Computed values

| Crystal | Symmetry | Theory | Result |
|---|---|---|---|
| epsilon-InSe | P-6m2 | r2SCAN+rVV10 | shear modulus 15 GPa; Young's modulus 39 GPa |
| AlTe8Se7O32 | P1 | r2SCANh | calculated band gap 1.49 eV |